Simulation summary

formula & symmetry & case & functional & result \\
\hline
ordered In$_{0.5}$Ga$_{0.5}$S & - & 2D slab, using the InGaSe$_2$ cell parameters & DFT-HSE06 & calculated band gap 1.86 eV \\
CuGaSSe & Pmm2 & +2% biaxial strain in the (001) plane, other dimensions held & PET-OMAD-S+D3(BJ) (machine-learned potential) & energy relative to the unstrained cell 8.071 meV/atom; mean in-plane stress, positive in tension 3.208 GPa \\